At the PBEsol+D3(BJ) level, CdCs4Si2Zn [C2/m, no. 12] (remark: doubtful: it includes the strain energy of another functional's geometry) shows a formation energy from the elements of -0.1 eV/atom.

According to r2SCAN, GaSnTi6 [Pmm2, no. 25] has a formation energy from the elements of -0.3 eV/atom.

According to PET-MAD-S 1.6 (machine-learned potential), AuLaSiZn2 [Imm2, no. 44] has a formation energy from the elements of -0.6 eV/atom.

According to r2SCAN+rVV10, Ge2Mg2Se3Te3 [Cm, no. 8] has a formation energy from the elements of -0.4 eV/atom.

At the RPA@r2SCAN level, C2InSnTa4 [P-6m2, no. 187] shows a formation energy from the elements of -0.5 eV/atom.

According to SCAN, BaCdOSb2Sr2 [I4mm, no. 107] (remark: doubtful: it includes the strain energy of another functional's geometry) has a formation energy from the elements of -1.4 eV/atom.

At the LDA level, Ge2BiSbTe6 [Cm] (remark: doubtful: it includes the strain energy of another functional's geometry) shows a formation energy from the elements of -0.1 eV/atom.

At the r2SCAN+rVV10 level, Al6Ga2Rh [P-62m, no. 189] shows a formation energy from the elements of -0.3 eV/atom.

According to r2SCAN-L, AuPd2Sn [Pmmm, no. 47] (remark: doubtful: it includes the strain energy of another functional's geometry) has a formation energy from the elements of -0.3 eV/atom.

At the HSE06+D3(BJ) level, C3H5NS2 [P-1, no. 2] (remark: doubtful: it includes the strain energy of another functional's geometry) shows a formation energy from the elements of -0.1 eV/atom.

According to r2SCAN, IrPd2NiSi4 [Pm] has a formation energy from the elements of -0.5 eV/atom.

According to r2SCAN+D4, As4Se3 [R-3m] (remark: doubtful: it includes the strain energy of another functional's geometry) has a formation energy from the elements of -0.1 eV/atom.

According to SCAN+rVV10, CuSn [P6/mmm, no. 191] (remark: doubtful: it includes the strain energy of another functional's geometry) has a formation energy from the elements of 0.1 eV/atom.

According to MACE-MPA-0 (machine-learned potential), Sr2PbH8 [C2/m] has a formation energy from the elements of 0.0 eV/atom.

According to rev-vdW-DF2, SSeV [Cm, no. 8] has a formation energy from the elements of -0.9 eV/atom.

At the PBEsol level, CsRbCa2Bi2 [P4mm] shows a formation energy from the elements of -0.7 eV/atom.

At the PBEsol level, Cd7In3O2 [Cmmm] shows a formation energy from the elements of -0.2 eV/atom.

According to LDA, Fe6NbV [P-6m2, no. 187] (remark: doubtful: it includes the strain energy of another functional's geometry) has a formation energy from the elements of -0.1 eV/atom.

According to HSE06, Mo9Nb2Ti [Immm, no. 71] has a formation energy from the elements of -0.1 eV/atom.

According to N12, BeIn5O8 [F-43m, no. 216] has a formation energy from the elements of -1.5 eV/atom.

At the BLYP level, PtSi2Ti [Pmmm, no. 47] (remark: doubtful: it includes the strain energy of another functional's geometry) shows a formation energy from the elements of -0.3 eV/atom.

At the HSE06 level, SrMg5Te6 [C2/m] (remark: doubtful: it includes the strain energy of another functional's geometry) shows a formation energy from the elements of -1.1 eV/atom.

According to LDA, RhNiCuAl [Pmmm] has a formation energy from the elements of -0.5 eV/atom.

At the RPA@r2SCAN level, CaSnTe2 [P4/mmm, no. 123] shows a formation energy from the elements of -1.1 eV/atom.